Calculated properties

Y2AuSi2 (100) surface (P4/mbm), d_slab = 13.6 Å
functional: sX-LDA
remark: doubtful: it includes the strain energy of another functional's geometry
surface energy: 1.49 J/m2

CePtSi (100) surface (I41md), d_slab = 10.2 Å
functional: DFT (PBEsol)
theoretical band-gap energy: 0.00 eV
observed: bulk CePtSi (I41md): band gap = 0 eV (a metal, no gap)